Simulation summary

| Crystal | Space group | Case | Functional | Remark | Result |
|---|---|---|---|---|---|
| CO on Se's site in free-standing monolayer 2H-MoSe2 | - | - | HSE06 | the spin is unsure; such sites, shapes and spins missed their lab check | N_↑ − N_↓ (q = 0) 2 μB |
| amorphous In-Ga-Zn oxide (In:Ga:Zn = 3:1:2) | - | O atom (bonded to 1 In and 3 Zn at 1.93 to 2.13 Å), defect-free, quenched sample 7 | HSE06 on r2SCAN geometries | such values missed their lab check; a learned potential made the glass | NQCC C_Q for ¹⁷O 2.03 MHz |
| clean Ru(0001) surface | - | N atom (bonded to 2 C and Mo, and to Ru of the surface; one of 3 alike) of intact adsorbed Mo(NMe2)4, adsorbate coverage of 0.99 per nm² | r2SCAN on r2SCAN+rVV10 geometries | - | net Bader charge of the nitrogen atom in the ground state -1.13 e; net Bader charge of the core-ionized nitrogen atom, core-hole charge included -1.16 e; adsorbate Bader electron gain in the core-hole state (overstates charge transfer) 0.80 |
| a single Mn adatom on monolayer MoS2 | - | - | PBEsol | the same calculation in r2SCAN+rVV10 missed its lab check on barriers; assumes that the spin changes freely along the path; functionals disagree on its spin | lowest hopping diffusion barrier 0.654 eV |
| amorphous SiO2 with 4.1 OH per nm² | - | reaction BuCCH → C6H10(HO)* (in which the surface's Si-O bond parts, with what it took from the surface in brackets; BuCCH = 1-hexyne), 1.45 nm² cell | r2SCAN+rVV10 | one patch of a glass that a learned potential made; the slab has a lower form | d$_{TS}$(C–Si) of the bond formed in the reaction 2.08 Å; d$_{TS}$(C–O) of the bond formed in the reaction 2.06 Å; d$_{TS}$(Si–O) of the bond cleaved in the reaction 1.75 Å; lower limit of the transition-state imaginary frequency 357 1/cm |
| single Ru adatom on the Ni(111) surface | - | - | transition-state theory on RPBE | the same calculation in r2SCAN+rVV10 missed its lab check on barriers; only a scale, as the barrier is under 3 kT | hopping rate per path in the easiest direction at 25 °C 1.1e+11 s⁻¹; hopping rate per path in the easiest direction at 100 °C 2e+11 s⁻¹; hopping rate per path in the easiest direction at 250 °C 3.9e+11 s⁻¹; hopping rate per path in the easiest direction at 400 °C 5.7e+11 s⁻¹ |
| H$_{3}$PO$_{4}$-aided reaction of Si(NHSiH$_{3}$)F$_{2}$-NHSiH$_{3}$ (SiN cluster model) with liquid water to break the Si-N bond | - | explicit solvation by 3 further H2O, 1 mol dm⁻³ etchant, by an associative mechanism | PBE0-D3(BJ)/SMD//B3LYP-D4 | this method missed its lab check; the change with temperature is unreliable; ωB97M-V's Si-N barriers are far below those from measured etch rates | log10 of the pseudo-first-order Eyring rate constant per bond in s⁻¹ at 80 °C and 1 mol/L etchant 3.4; log10 of the pseudo-first-order Eyring rate constant per bond in s⁻¹ at 160 °C and 1 mol/L etchant 4.9 |
| gas-phase SnF$_{2}$(NH$_{2}$)$_{2}$ fragmentation yielding SnF$_{2}$(NH$_{2}$) and NH$_{2}$ | - | - | r2SCAN-D4//ωB97X-D3(BJ) | not checked against measurements | bond dissociation energy D_0 2.76 eV |
| gas-phase reaction Hf(CH3)2Cp2 + SiH(OSiH3)3 → HfH(CH3)Cp2 + Si(CH3)(OSiH3)3 | - | second reactant: a molecular model of a hydride; surface modeled: silica | transition-state theory with Eckart tunneling on ωB97M-V//ωB97X-D3(BJ) | not checked against measurements | log10 of the per-collision reaction probability at 100 °C in the high-pressure limit -17.7; log10 of the per-collision reaction probability at 200 °C in the high-pressure limit -15.7; log10 of the per-collision reaction probability at 300 °C in the high-pressure limit -14.4; log10 of the per-collision reaction probability at 400 °C in the high-pressure limit -13.4 |
| the gas-phase reaction Al(CH3CH(CH2)CH3)F2 → Al(CH3CHCH2)F2 + CH3 | - | - | optB88-vdW//PBE0-D3(BJ) | not checked against measurements | molar reaction enthalpy at 298 K 314.9 kJ/mol |
| otherwise clean Si (001)-2×1 surface with −1.5% in-plane lattice strain | - | reaction SiH2Cl* → SiH2* + Cl* (decomposition of an adsorbed fragment; the group's Cl moves to a surface Si atom that is three or more bonds from its site, and its Si atom bonds to a surface Si atom that is two bonds from its site) at the two atoms of one dimer (Si-SiH2Cl and Si-Cl), 2.29 nm² simulation cell | r2SCAN+rVV10 | - | transition-state interatomic distance of the Cl–Si bond made in the reaction 2.31 Å; TS distance between the two Si atoms that become bonded 3.05 Å; TS bond length of the Si–Cl bond that is cleaved 2.45 Å; lower bound on the TS imaginary frequency 158 1/cm |
| hexagonal La2O3 | P-3m1 | C on O's site, on the 1a site with 6 La + 6 O neighbours at a mean 2.94 Å | r2SCAN with HSE06 band edges | r2SCAN misplaces the host's 4f levels; the host's gap may be too narrow | trap level E$_{t}$ − E$_{v}$ (-/2-) 3.67 eV; trap depth E$_{c}$ − E$_{t}$ (-/2-) 1.61 eV |
| gas-phase dissociative ionization e⁻ + SnEt3 → SnEt2⁺ + C2H5 + 2 e⁻ | - | - | r2SCAN-D4//ωB97X-D3(BJ) | not checked against measurements | thermodynamic threshold energy at 0 K 8.67 eV |
| gas-phase reaction Ta(NMe2)5 + SiH4 → TaH(NMe2)4 + SiH3(NMe2) | - | - | r2SCAN-D4//PBE0-D3(BJ) | not checked against measurements | enthalpy change of the reaction at 298 K 24.9 kJ/mol |
| beta-Si$_{3}$N$_{4}$ | P6$_{3}$/m | interstitial C atom (C$_{i}$), charge +2, Cs symmetry, local vibrational mode: the highest of 2, an asymmetric N-C-N stretch | HSE06 at r2SCAN's lattice | the structure may be metastable in r2SCAN | harmonic frequency ω 1320 1/cm |
| clean Cu(111) surface | - | reaction HfCp(NMe2)3 → Hf(C5H5)(NMe2)2* + NMe2* (HfCp(NMe2)3 = (cyclopentadienyl)tris(dimethylamido)hafnium) at a full inhibitor layer of iodoethane (bound by EtI → C2H5* + I*; 2.7 per nm²), at a gas pressure of 10 Pa, in a 1.48 nm² simulation cell | transition-state theory on r2SCAN+rVV10 | not checked against measurements; a structure isn't fully relaxed; from a constrained structure, not a true saddle; the final products' energy is unknown; the inhibitors move aside, over an unknown barrier; with estimated vibrations | log₁₀ of the net reaction rate per surface site (s⁻¹) at 150 °C, side reactions ignored -19.2; log₁₀ of the net reaction rate per surface site (s⁻¹) at 250 °C, side reactions ignored -16.6; log₁₀ of the net reaction rate per surface site (s⁻¹) at 350 °C, side reactions ignored -14.8 |
| L12 Al$_{3}$Sc | Pm$\bar{3}$m | P substituting for Sc (P$_{Sc}$) | RPBE | not checked against measurements | P$_{min}$, lowest principal value of the elastic dipole tensor P$_{ij}$ (P > 0 for expansion) -0.3 eV; middle principal value of the elastic dipole tensor P$_{ij}$ (positive = expands the crystal) 3.5 eV; elastic dipole tensor, max. principal value (> 0 for expansion) 3.5 eV |
| Pca2₁ Hf$_{0.5}$Zr$_{0.5}$O$_{2}$ with 6.25% Al on cation sites, compensated by vacancies on 1.56% of O sites | - | film orientation (111), biaxial strain +1%, one Hf$_{15}$Zr$_{15}$Al$_{2}$O$_{63}$ SQS, switching path: uniform, via Pbcm, oxygen through the cation planes | r²SCAN | the same calculation in r2SCAN+rVV10 missed its lab check; real films switch at far lower fields | intrinsic switching field from the maximum slope of the energy path, forward 17.3 MV/cm; E$_{c}$,int from the path's maximum slope, backward direction 16.3 MV/cm |
| MoCl$_{5}$* → MoCl$_{4}$* + Cl* on Mo(110) with 5.3 × 10¹⁴ Cl atoms/cm² present beforehand | - | periodic surface cell of 1.12 square nanometres | optB88-vdW//rev-vdW-DF2 | this method puts whole depositions too far uphill; the layer rearranges into a higher form than its reference, and a lower one may exist; it may split as it lands | reaction energy with each species adsorbed separately -1.12 eV |
| In-Ga-Zn oxide (amorphous, 4:2:3 metal atomic ratio) | - | O atom (bonded to 3 In; 2.54 Å from the defect) at an O vacancy holding two H (charge +2; as one H on metal and a hydroxyl; the missing O was bonded to 4 In; nearest metals In at 2.1 Å, In at 2.3 Å, In at 2.6 Å, In at 2.6 Å and In at 3.3 Å) | HSE06 on r2SCAN geometries | such values missed their lab check; a learned potential made the glass | NQCC C_Q for ¹⁷O 6.77 MHz |
| cubic W | Im$\bar{3}$m | freestanding 2.24 nm (110) film, 10 monolayers | r²SCAN | - | DOS at E$_{F}$ 0.499 states/(eV atom) |
| substitutional N on the O site in amorphous In-Zn-O (In:Zn = 2:1) | - | charge +1, as N bonded to an O, with O bonded to In at 2.17 Å, In at 2.25 Å, and N bonded to Zn at 2.01 Å, In at 2.17 Å, In at 2.34 Å | r²SCAN | a learned potential made the glass | O-N bond length 1.530 Å; highest harmonic vibrational frequency of the defect atoms (host fixed) 733 1/cm; Bader effective charge of that O -0.90 e; Bader effective charge of that N -0.84 e |
| solid Ga2(C2H7N2)2H4 (C2H7N2 has SMILES CN(C)[NH-]) | - | molecular crystal, space group Cc, 2 formula units per primitive cell | PBE0-D4//rev-vdW-DF2 | the same calculation in rev-vdW-DF2 missed its lab check on differences between like compounds; melting and decomposition are ignored; this method overstates metal-organics' vapor pressures, on average over tenfold | common logarithm of the equilibrium vapor pressure in Pa at 25 °C -1.4; common logarithm of the equilibrium vapor pressure in Pa at 75 °C 1.1; common logarithm of the equilibrium vapor pressure in Pa at 125 °C 2.9; equilibrium sublimation temperature at p = 1 Torr 374 K |
| 2H-WSe$_{2}$ (space group P63/mmc) with As replacing 1% of the Se atoms (3.2×10²⁰ cm⁻³) | - | layered bulk crystal, periodic neutral dopants, pristine r2SCAN+rVV10 cell, no SOC | TASK on r2SCAN+rVV10 geometries | not checked against measurements | rigid-band Fermi energy measured downward from the valence band edge of the dopant-free host at matched hole density 0.210 eV; N(E$_{F}$) of the undoped host with rigid bands at the same hole concentration 2.4e+21 per eV per cm³ |